Calculated properties

Crystal & Space group & Case & Theory & Remark & Isotropic ⁹¹Zr hyperfine coupling a [MHz] \\
\hline
monoclinic ZrO₂ & P2₁/c & Ta_{Zr}-Mg_{Zr} complex, charge 0, spin 1/2, about C1 symmetry, nucleus: Zr with 7 O at 2.06 to 2.26 Å, 2.26 Å from the atom with the most spin & PBEsol on HSE06 geometries & this charge is never the stable one; the isotropic part is numerically unsure by about 3 MHz; the isotropic part lacks core polarization & 8.30 \\